HgCdSTe [P-4m2, tetragonal], P-on-S substitution (PS), 1 in 8
functional: GGA-PBE
substitutional energy: 1.32 eV

Cd2PbO4 [I4/mmm, tetragonal]
functional: MS2
electronic DOS in a window of about ±0.4 eV centered on the Fermi energy: 0.067 states/eV per atom

CsSeO4 [I4_1/amd, tetragonal], neutral Cs vacancy defect (VCs), 24-atom cell, from the pure elements
functional: MACE-MPA-0 (machine-learned potential)
remark: doubtful: it relaxed to a cell whose proportions differ from the given one's by over 8%
formation enthalpy: 5.43 eV

LiHg3 [P6_3/mmc, hexagonal], neutral Li vacancy defect (VLi), under +1.2% of biaxial strain in the (0001) plane, 24-atom cell, Hg-rich
functional: GGA-PBEsol
formation enthalpy: 0.14 eV